First-principles data

a-InGaO (In:Ga = 1:1), Ga atom (bonded to 4 O at 1.81 to 1.88 Å), non-defective cell, melt-quench realization 1
functional: r²SCAN
remark: such values missed their lab check; a learned potential made the glass
⁷¹Ga NMR quadrupolar coupling parameter C_Q: 14.6 MHz
quadrupolar asymmetry: 0.61

V_O with NH added, near the amorphous HfO2/amorphous In2O3 interface, a-In2O3 side of interface 1, d = 2.4 Å
functional: HISS
remark: one site in one model; the glass itself may hold the carrier; the passivant doesn't stay bonded at the defect; includes a wider rearrangement of the stack; its depth differs with its charge; the same calculation in HSE06 missed its lab check
thermodynamic charge-state transition energy (+3/+2) measured from the valence band top of amorphous In2O3: 2.42 eV
thermodynamic charge-state transition energy (+2/0) measured from the valence band top of amorphous In2O3: 2.26 eV

gaseous WCl3Br⁻, quartet, anion of: bromotrichlorotungsten
functional: ωB97X-D3(BJ)
ZPE correction: 0.101 eV
lowest vibrational frequency in the harmonic approximation: 20 1/cm
highest harmonic frequency ω_max: 353 1/cm

HF adsorbed on clean Si(100)-p(2×2) with tilted dimers, 3.4 molecules nm⁻², 1.18 nm² supercell
functional: r2SCAN+rVV10
initial-state mean Bader charge of the surface silicon atoms that go on to bond 1 added F: 0.32 e
average Bader charge on surface Si atoms with 1 added F, after surface modification: 0.83 e
mean Si–Si back-bond length before modification, for back bonds that stay intact, surface Si bonded to 1 of the added F: 2.369 Å
mean bond distance from surface Si carrying 1 added F to its back-bonded Si neighbors, intact bonds, after modification: 2.375 Å

ion-pair production in the gas phase (e + OsO2Cl → OsOCl⁺ + O⁻ + e)
functional: B2GP-PLYP-D3(BJ)//ωB97X-D3(BJ)
remark: not checked against measurements; a ground state's spin is unsure
thermochemical reaction threshold ΔE(0 K): 14.18 eV

isolated Sn atom on defective free-standing ML InSe (one V_Se, upper face)
functional: RPBE on r2SCAN+rVV10 geometries
remark: not checked against measurements; assumes that the spin changes freely
barrier to cross the sheet from its most stable binding site: 1.97 eV

an adlayer of CN on Ru(0001), 1.02 nm² cell
functional: rev-vdW-DF2
work function of the adsorbate-covered surface at 4.9 per nm²: 6.21 eV
average Bader charge per adsorbate at a coverage of 4.9 nm⁻²: -0.66 e
work function of the adsorbate-covered surface at 6.9 per nm²: 6.72 eV
average Bader charge per adsorbate at a coverage of 6.9 nm⁻²: -0.57 e
work function of the adsorbate-covered surface at 7.9 per nm²: 6.97 eV
average Bader charge per adsorbate at a coverage of 7.9 nm⁻²: -0.53 e

gaseous TaO2⁻, singlet, anion of: tantalum dioxide
functional: ωB97X-D3(BJ)
harmonic wavenumber of normal mode 1 of 3 in order of increasing frequency: 301 1/cm
harmonic wavenumber of normal mode 2 of 3 in order of increasing frequency: 909 1/cm
harmonic wavenumber of normal mode 3 of 3 in order of increasing frequency: 985 1/cm

NbI2* + H* → NbI* + HI* on Si-terminated NbSi2(10-12)
functional: r2SCAN+rVV10//rev-vdW-DF2
remark: the same calculation in rev-vdW-DF2 missed its lab check; the surface itself rearranges; a lower path, on which other bonds change too, may exist
barrier height from the separately adsorbed reactants: 2.63 eV

As2Se3 in #12, Si incorporated on the Se sublattice (Si(Se)), Wyckoff letter i, multiplicity 4, bonded to 3 As, mean bond length 2.64 Å
functional: r2SCAN+rVV10 with HSE06 band edges
remark: a further charge may be stable; this method missed its lab check
most positive thermodynamically stable charge state: 0.00 e
lower limit of the stable charge states: -2 e

dissociative electron attachment to gas-phase FeI2(CO)3 yielding FeI(CO)3⁻ + I
functional: PBE0-D3(BJ)//ωB97X-D3(BJ)
remark: not checked against measurements; a ground state's spin is unsure
thermochemical reaction threshold ΔE(0 K): -1.16 eV

amorphous HfO2 with 6.7 OH/nm², reaction O-[C8H11O2Si]* + Hf(NMe2)4 → O-Hf(NMe2)3* + [C8H11O2Si]NMe2* (Hf(NMe2)4 = tetrakis(dimethylamido)hafnium) at a full inhibitor layer of trimethoxy(phenyl)silane (bound by SiPh(OMe)3 + H* → SiC8H11O2* + CH4O; 2.5 per nm²), supercell area 1.19 nm², p_gas = 10 Pa
functional: transition-state theory on HSE06-D3(BJ)//r2SCAN+rVV10
remark: not checked against measurements; from a constrained structure, not a true saddle; one patch of a glass that a learned potential made; with estimated vibrations
log k (base 10, k in s⁻¹) for the surface reaction from the adsorbed state at 250 °C: -38.2